Calculated properties

We ran PBEsol ΔSCF on r2SCAN+rVV10 geometries on a surface Mo atom (bonded to O and 10 Mo, and to N of the adsorbate; 1.0 Å below the adsorbate-free surface's top heavy atom) beside intact adsorbed Ti(NMe2)4 on Mo(110)-(2×1) with 0.5 ML of O in threefold hollow sites (adsorbed at an areal density of 0.89/nm²) (remark: its lab check passed, but had no case like this; at best metastable, as a reacted form is lower) and found that its Mo 3d5/2 core-level binding energy relative to E$_F$ (calibrated against one experimental peak) is 228.16 eV and its Mo 3d5/2 binding energy shift relative to the substrate peak is 0.26 eV.